| Formula | Space group | System | Theory | Formation energy [eV] |
|---|---|---|---|---|
| Hg5ZnTe6 | P3m1 | neutral Hg vacancy (site 4 of 5), vs. pure elements, 48 atoms/cell | MACE-MPA-0 (machine-learned potential) | 0.43 |
| MgIrP | P31m | neutral P vacancy (next to 6 Ir and 3 Mg), vs. pure elements, 27 atoms/cell | DFT-r2SCAN | -0.06 |
| caesium sodium bismuth chloride (Cs2NaBiCl6) | Fm-3m | neutral Bi self-interstitial, vs. pure elements, 30 atoms/cell | DFT-r2SCAN | 3.97 |
| Ga6AlN7 | Cm | neutral Ga antisite on the N site (site 2 of 7), vs. pure elements, 28 atoms/cell | r2SCAN+D3(BJ)-ATM | 7.23 |